DFT results

HSE run on 4H-CSi, sulfur at the carbon position, 4H, hexagonal C site, charge state +2 finished: S–Si distance to the 3 nearest Si neighbors = 2.16 Å, k_stretch(S–Si) for the 3 nearest Si atoms = 9.5 eV/Å², 4th shortest S–Si interatomic distance = 2.19 Å, S–Si stretching force constant for the 4th nearest Si atom = 8.4 eV/Å²
r²SCAN run on diamond cubic Si, sulfur on a lattice site, charge state +2 finished: S–Si distance to the 4 nearest Si neighbors = 2.43 Å, k_stretch(S–Si) for the 4 nearest Si atoms = 1.3 eV/Å²